DFT results

| Formula | Theory | Remark | Result |
|---|---|---|---|
| gas-phase reaction Ta(NtBu)(NEt2)3 + SiH4 → Ta(NtBu)H(NEt2)2 + SiH3(NEt2) | ωB97M-V | not checked against measurements | activation enthalpy at 298 K (one step, from separated reactants) 54.8 kJ/mol; Gibbs energy of activation at 298 K and 1 bar (one step, from separated reactants) 109 kJ/mol; Gibbs energy of activation at 500 K and 1 bar (one step, from separated reactants) 145 kJ/mol; Gibbs energy of activation at 700 K and 1 bar (one step, from separated reactants) 180 kJ/mol; activation entropy at 298 K and 1 bar (one step, from separated reactants) -181 J/(mol K) |
| homogeneous gas-phase protolytic reaction between RhCl(PF3)2 and HCOOH producing Rh(HCOO)(PF3)2 and HCl | r²SCAN-D4//ωB97X-D3(BJ) | the same calculation in ωB97M-V missed its lab check on activation energies; the saddle lies below the separated products | activation enthalpy at 298 K (from separated reactants, singlet path) -44.2 kJ/mol |